crystal & symmetry & functional & volume [Å³ per atom] \\
\hline
cubic Sc₂NiGa & Fm3̄m & r2SCAN & 17.2 \\